Calculated properties

As6Ge3Li2Si (#1) | HSE06 hybrid DFT | excess enthalpy over a mechanical mixture of Imm2 LiGe2As3 and Imm2 LiSi2As3: 0.013 meV per atom